First-principles data

Q: What does DFT (r2SCAN) give for Pd$_2$In$_3$Bi (Fmm2)?
A: The elastic Debye temperature is 216.8 K.

Task: estimate the DFT (PBEsol) result for CaHOBr (P6$_3$mc).
Answer: elastic Debye temperature 314.6 K

Task: estimate the HSE12s result for Nb$_2$Ir$_2$GaBi (I$\bar{4}$2d) (at the lattice parameters of Nb$_2$Co$_2$GaBi).
Answer: elastic Debye temperature 346.8 K

Q: What does DFT (PBEsol) give for PdZn$_4$ (Immm) (at the lattice parameters of PdCu$_4$)?
A: The elastic Debye temperature is 351.1 K.

Q: What does DFT (r2SCAN) give for MgNi$_2$Al (P4/mmm)?
A: The elastic Debye temperature is 453.9 K.

Q: What does DFT (r2SCAN) give for ordered Hf$_{0.5}$Ti$_{0.5}$O$_2$ (Cmmm)?
A: The elastic Debye temperature is 598.3 K.

Q: What does hybrid DFT (HSE06) give for Rb$_2$GeSb$_2$ (Ibam)?
A: The elastic Debye temperature is 132.2 K.

Task: estimate the DFT (r2SCAN) result for ScC$_2$ (C2/m).
Answer: elastic Debye temperature 660.7 K

Q: What does DFT (PBEsol) give for WMoPt2 (P4/mmm)?
A: The elastic Debye temperature is 397.5 K.

Q: What does DFT (r2SCAN) give for Mg2AlSi2 (Immm)?
A: The elastic Debye temperature is 452.3 K.

Task: estimate the BLYP+D3 result for Na$_2$MgGeS$_4$ (I$\bar{4}$2m).
Answer: elastic Debye temperature 263.9 K

Task: estimate the DFT (PBEsol) result for Hf$_2$TiSi$_2$ (C2/m).
Answer: elastic Debye temperature 384.4 K

Q: What does WC give for CuAlS$_2$ (P4$_2$/m) (remark: doubtful: it relaxed to a cell whose proportions differ from the given one's by over 8%)?
A: The elastic Debye temperature is 200.8 K.

Q: What does HSE12+SOC give for BaAgNaSe$_2$ (Cmme)?
A: The elastic Debye temperature is 184.6 K.

Task: estimate the DFT (r2SCAN) result for MoPO4 (Cmcm) (at p = 15 GPa) (remark: not the ground state).
Answer: elastic Debye temperature 575.5 K

Q: What does DFT (r2SCAN) give for La$_3$Hg$_2$Sn$_4$ (C2/m)?
A: The elastic Debye temperature is 211.3 K.

Q: What does DFT (PBEsol) give for Cd3STe2 (Imm2)?
A: The elastic Debye temperature is 174.7 K.

Task: estimate the DFT (r2SCAN) result for ordered Cu$_2$In$_{0.5}$Al$_{0.5}$ (C2/m).
Answer: elastic Debye temperature 349.5 K

Task: estimate the DFT (PBEsol) result for CaYCo$_2$Ga (Imm2).
Answer: elastic Debye temperature 318.3 K

Task: estimate the DFT (PBEsol) result for Mg$_3$Zn$_2$Se$_2$Te$_3$ (Imm2).
Answer: elastic Debye temperature 206.9 K

Task: estimate the DFT (r2SCAN) result for AgIrPt$_4$Al$_8$ (P2/m).
Answer: elastic Debye temperature 367.8 K

Q: What does DFT (PBEsol) give for Ti$_2$Nb$_7$ (C2/m) (pressure: 2 GPa)?
A: The elastic Debye temperature is 276.0 K.

Task: estimate the DFT (r2SCAN) result for Pb$_5$GeSe$_3$S$_3$ (P4/mmm).
Answer: elastic Debye temperature 221.0 K

Task: estimate the WC result for Rb$_2$TlAuH$_6$ (Fm$\bar{3}$m).
Answer: elastic Debye temperature 239.4 K